Simulation summary

r²SCAN+rVV10 run on bare Mo(110) surface, surface Mo atom (bonded to 10 Mo, and to N and Mo of the adsorbate; 0.1 Å above the adsorbate-free surface's top heavy atom; one of 2 alike) beside intact adsorbed Mo(NMe2)4, coverage 0.89 per nm² (remark: partly dissociated, with a bond stretched by over 18%) finished: shortest Mo–Mo bond length = 2.70 angstrom, max. Mo-Mo bond distance = 3.20 angstrom, length of the Mo-N bond to the adsorbed species = 2.18 angstrom, Mo–Mo_ads bond length = 2.79 angstrom